| Formula | Symmetry | Case | Functional | Remark | Result | observed |
|---|---|---|---|---|---|---|
| CdO | Fm-3m | (110) surface, 5.0 Å film | DFT (r2SCAN) | - | E_surf 1.56 J/m² | CdO (Fm-3m): mean surface energy 0.5 J/m² (rough surface enthalpy from heat of dissolution of powder, heat of solution calorimetry) |
| Ge3Si2Sn | P2, #3 | Bi substituting for Si (site 1 of 3), site fraction 1/8 | DFT-PBEsol | - | a 5.835 angstrom; b-axis lattice constant 5.829 angstrom; cell parameter along the c axis 9.127 angstrom; average distance from the impurity site to the 4 nearest atoms 2.731 angstrom; relative variation of the volume per atom 4.230 % | - |
| vacancy-ordered double perovskite Rb2TiCl6 | Fm-3m | (111) surface, 5.9 Å film | DFT-PBE | - | E_surf 0.06 J/m² | - |
| GeSe8Sn2Ti | P-4, #81 | Ga substituting for Sn, site fraction 1/4 | PBEsol0 | doubtful: the moment doesn't fit the electron count, so bands are partly filled on this k-mesh | calculated gap between the highest occupied and lowest unoccupied levels 0.000 eV; total spin moment ms of the cell 0.746 μB; largest on-site spin moment 0.130 μB | - |
| ordered Ge0.5Si0.5O2(001) surface | P-42_1m, #113 | film 11.2 angstroms in thickness | DFT-PBEsol | - | ⟨dNN⟩ 1.797 angstrom; slab thickness between the outermost nuclei 9.947 angstrom; min. internuclear distance 1.745 angstrom | - |
| ordered ZrS1.5Se0.5 | P-3m1, #164 | neutral Se vacancy, calculated in a cell of 36 atoms | DFT-PBE | doubtful: the moment doesn't fit the electron count, so bands are partly filled on this k-mesh | total spin moment ms of the cell 1.557 μB; largest on-site spin moment 0.364 μB | - |
| Hg2Mg5S4Se4Zn | Imm2, #44 | - | DFT-PBEsol | - | crystallographic density Dx 4.375 g/cm^3; ⟨dNN⟩ 2.461 angstrom; a 8.242 angstrom; b-axis lattice constant 8.247 angstrom; cell parameter along the c axis 11.53 angstrom; average distance from Zn to its 4 nearest neighbors 2.428 angstrom | - |
| GaAlAsSb | Cm | (010) surface, 10.5 Å film | DFT-PBE | - | electron affinity 4.01 eV | - |